Simulation summary

According to RPBE, a germanium dangling bond with two Si back-bonds and one Ge back-bond near the SiO2/Si0.5Ge0.5(001) interface, Si0.5Ge0.5 relaxed (0.5 Å into the Si0.5Ge0.5 from interface 2, total charge 0, reaction: Ge-H → H in one of that atom's back bonds) (remark: one path at one site in one model; the same calculation in HSE06 missed its lab check) has a barrier for the forward reaction of 1.29 eV.
At the HSE06 level, a substitutional vanadium impurity at the In site in Al7 In1 N8 (Cm) (an ordered alloy) (remark: less sure for a partly filled d or f shell; the host's gap may be too narrow; this method missed its lab check) shows a (+2/+1) charge transition level above the VBM of 1.32 eV, a (+2/+1) charge transition level below the CBM of 3.22 eV, a (+1/0) charge transition level above the VBM of 2.31 eV and a donor ionization energy (+1/0) of 2.23 eV.
At the PBEsol ΔSCF on HSE06 geometries level, an N atom (bonded to 1 Si at 1.78 Å, 1 Al at 1.92 Å and 2 Ga at 1.99 to 2.07 Å; 0.0 Å from the defect's centre; 0.6 Å into the Al0.25Ga0.75N from the interface at the N face (000-1) of Al0.25Ga0.75N) at an N dangling bond (backed by two Ga and one Al) (charge +1; 0.6 Å into the Al0.25Ga0.75N from the interface at the N face (000-1) of Al0.25Ga0.75N) in a stack of Si3N4/Al0.25Ga0.75N (polar faces) (remark: atoms' shifts narrowly missed their lab check; one small model of the interface; the defect has rebonded away from its first site) shows a N 1s core-level shift (CLS) referenced to the same atom in the defect-free cell of 0.21 eV, an initial-state component of the N 1s CLS vs. the same atom in the defect-free cell of 0.56 eV and a core-hole screening contribution to the N 1s shift with respect to the same atom in the absence of the defect of -0.35 eV.
At the DD-PBE0 on HSE06 geometries level, a pair made of a substitutional Zr impurity at the Hf site and a substitutional Ti impurity at the Hf site in m-HfO2 (charge +1, spin 1/2, about C1 symmetry, nucleus: O with 1 Ti at 2.06 Å, 1 Zr at 2.24 Å and 1 Hf at 2.27 Å, with the most spin) shows a ¹⁷O A_iso of -45.3 MHz, an axial component of the ¹⁷O hyperfine tensor, (A∥ − A_iso)/2 of -120 MHz, a nuclear quadrupole coupling constant of ¹⁷O of -13.4 MHz and a spin-up minus spin-down electron count in the atom's Voronoi cell of 0.805 electrons.
According to r2SCAN+rVV10, the reaction PH3(g) → PH2* + H* (dissociative adsorption; PH2 goes to the Al adatom and H to the N rest atom) at an adatom and the nearest rest atom (bare Al and bare N) on clean AlN(000-1)-(2×2) surface with Al adatoms (1.00 nm² cell) (remark: this method missed its lab check on barriers; no saddle was found; the barrier from the intact adsorbed state is unknown) has a ΔE‡ (from the start of the path) of 0.00 eV.
At the r2SCAN level, an In atom (neighbours O at 2.05, 2.13 and 2.21 Å; nearest metal Zn at 2.95 Å; 2.86 Å from the defect) with the most spin in its sphere at an O vacancy holding one H (charge 0; as H on metal; the missing O was bonded to 2 In and 1 Zn; nearest metals Zn at 1.9 Å, In at 2.1 Å, In at 2.9 Å, In at 3.2 Å and In at 3.4 Å) in amorphous In-Zn oxide (In:Zn = 1:1) (remark: a learned potential made the glass; it may ionize in a larger cell; this form is never the stable one in HSE06) shows a spin-up minus spin-down s-electron count in the atomic PAW sphere of 0.219 electrons, a p-orbital spin population in the atom's PAW sphere of 0.096 electrons and a l = 2 spin population in the atom's PAW augmentation sphere of -0.008 electrons.
At the r2SCAN with a full core hole level, an O atom (neighbours Ga at 1.82 Å (which has 4 O), Ga at 1.85 Å (4 O), Ga at 1.95 Å (5 O)) in a-GaZnO (Ga:Zn = 5:1) (defect-free, quenched sample 1, 1 eV broadening, energy scale calibrated to ZnO's measured peak) (remark: such values missed their lab check; a learned potential made the glass) shows an O K-edge XANES onset energy at σ = 0.25 Mb of 533.28 eV, an E_centroid (O K-edge XAS, 528–548 eV) of 539.10 eV, an oxygen K-edge absorption peak energy (1st of 4 peaks) of 535.0 eV, a hν at the 2nd of 4 O K-edge absorption maxima of 538.6 eV, an O K-edge XANES peak position (peak 3 of 4) of 541.2 eV and an O K-edge XANES peak energy (peak 4 of 4) of 545.8 eV.
According to r2SCAN ΔSCF on r2SCAN+rVV10 geometries, an O atom (in C2H7O3Sn; bonded to C and Sn, and to Zn of the surface; accepting an H bond from O) of the adsorbed product of the step O-Sn(OMe)3* + H2O → O-Sn(OH)(OMe)2* + MeOH (earlier: Sn(OMe)4 monomer binds at O-H and loses OMe as MeOH) on amorphous InGaZnO4 surface with OH at an areal density of 6.9 nm⁻² (coverage 0.86 per nm²) (remark: its lab check passed, but had no case like this; one small patch, and a learned potential made the glass; the surface is metastable, as it has a lower form; the product may have lower forms) has an O 1s core ionization energy (relative to the vacuum level of the surface with no adsorbate, calibrated using one experimental peak) of 536.56 eV, an O 1s relative binding energy (substrate line set to zero) of 2.01 eV, an O 1s XPS shift due to initial-state effects, measured from the substrate's own peak of 1.03 eV and a screening component of the substrate-referenced oxygen 1s binding-energy shift of 0.98 eV.
At the HSE06 on r2SCAN geometries level, a Ga atom (bonded to 4 O at 1.81 to 1.90 Å) (the lower in coupling of 2 such) in a-GaZnO (Ga:Zn = 2:1) (defect-free, quenched sample 4) (remark: such values missed their lab check; a learned potential made the glass) shows a NQCC C_Q for Ga-71 of -15.8 MHz.
At the LC-ωPBE-D3(BJ)/SMD//B3LYP-D4 with no outer waters level, the equilibrium between [Ce(H2O)8]³⁺ + P2O7⁴⁻ and [Ce(P2O7)(H2O)6]⁻ + 2 H2O in water (ligand, in any protonation state: pyrophosphate) (remark: the same calculation in ωB97M-V/SMD missed its lab check; the method's mean absolute error on like measurements is 10.4 log units) shows a log K for binding at 25 °C of 30.9.
According to r2SCAN, an O atom (neighbours Ga at 1.85 Å (which has 4 O), Ga at 2.00 Å (6 O), Zn at 2.04 Å (4 O), Zn at 2.18 Å (3 O); 2.87 Å from the defect) at an O vacancy (charge 0; the missing O was bonded to 1 Ga and 2 Zn; nearest metals Zn at 1.4 Å, Ga at 1.7 Å, Zn at 1.9 Å, Ga at 3.1 Å and Ga at 3.4 Å) in amorphous Ga-Zn oxide (Ga:Zn = 1:1) (remark: such values missed their lab check; a learned potential made the glass; the sign means little, as η is near 1) has an electric quadrupole coupling constant C_Q of the O-17 nucleus of 2.55 MHz and a η (EFG) of 0.91.
According to binary-encounter-Bethe (BEB) theory on G0W0 levels//ωB97X-D3(BJ), gaseous TeH(NEtMe) (name: (ethylmethylamido)hydridotellurium) (remark: not checked against measurements) has an electron energy at the ionization cross section maximum of 66 eV.
At the r2SCAN level, (La, Cl)-codoped ZrO2 in the antipolar Pbca structure (3.12% cation and 1.56% anion substitution, respectively) (stress-free, one quasi-random Zr31LaO63Cl cell) (remark: not checked against measurements) shows a minimum pseudocubic lattice parameter of 5.077 Å, an intermediate edge length of the pseudocubic cell of 5.131 Å and a long-axis lattice parameter of the pseudocubic cell of 5.302 Å.
According to r2SCAN, a substitutional Si impurity at the O site in tetragonal BaTiO3 (P4mm) (on the 1b site with 2 Ti neighbours at a mean 2.05 Å) (remark: the perfect host is probably unstable at 0 K) has a d_min(Si–O), q = +6 of 1.63 Å and an off-centre displacement of the Si atom at charge +6 of 1.70 Å.
At the DLPNO-CCSD(T)/CBS//B3LYP-D4 plus ωB97M-V/SMD solvation level, HCl-assisted aqueous H2O2 oxidation of Si-H in the SiH2(SiH3)-H model cluster of silicon (3 further explicit waters, etchant at 1 mol/L, its parts already together, one-step oxidation) (remark: this method missed its lab check; the change with temperature is unreliable) shows a common logarithm of the transition-state theory (TST) rate per bond per second with 1 molar pre-associated etchant at 80 °C of -7.8.
According to harmonic transition-state theory on r2SCAN+rVV10//rev-vdW-DF2, splitting of an adsorbed CN species into atomic C and atomic N, both adsorbed on Pt(111) (remark: the same calculation in rev-vdW-DF2 missed its lab check on barriers; the saddle has no imaginary mode on a rigid slab; a much lower path may exist) has a log10 of the forward rate constant in s⁻¹ at 200 °C of -3.0, a log10 of the forward rate constant in s⁻¹ at 300 °C of -0.3, a log10 of the forward rate constant in s⁻¹ at 400 °C of 1.5 and a log10 of the reverse reaction rate per site in s⁻¹ at unit coverages and 300 °C of -2.4.